Compound	Symmetry	Case	Functional	Remark	Result	expt.
ReS4W	P-1	-	TM	doubtful: it includes the strain energy of another functional's geometry	formation energy -0.66 eV atom⁻¹	-
O3SiZn	R3c	-	MACE-MPA-0 (machine-learned potential)	-	formation energy -2.15 eV atom⁻¹	O3SiZn (phase not stated): formation enthalpy = -1260 kJ/mol (298 K)
CsKO8Br2	R-3m	-	GGA-PBEsol	-	G_VRH 4.67 GPa; polycrystalline Young's modulus (Hill) 12.56 GPa; elastic stiffness c11 20.29 GPa; elastic stiffness c12 9.13 GPa; elastic stiffness c13 11.63 GPa; elastic stiffness c33 17.27 GPa	-
CuZn2P2O8	P-1	neutral Zn vacancy, 26-atom cell	r²SCAN	-	mean outward relaxation of the nearest neighbours around the defect 0.203 angstrom; maximum change in position of a host atom 0.721 angstrom	-
In2SnTeO8	Cmmm	(010) surface, 3.5 Å film	LDA	doubtful: it includes the strain energy of another functional's geometry	surface formation energy 0.89 J/m²	-
BeCu2I4	I-42m	-	GGA-PBEsol	-	hole eff. mass (directional harmonic avg.) 0.584 m_e; G_VRH 14.74 GPa; polycrystalline Young's modulus (Hill) 37.55 GPa; elastic stiffness c11 39.81 GPa; elastic stiffness c12 17.30 GPa	-
Cu2SnTe3	Imm2	(100)-oriented surface, 8.6 Å thick layer	GGA-PBEsol	-	vacuum work function 5.00 eV	-
Al7Ba3Mg2	C2/m	Li-on-Mg substitution, sublattice concentration 1/6	MACE-MPA-0 (machine-learned potential)	-	substitution energy E_sub -0.10 eV	-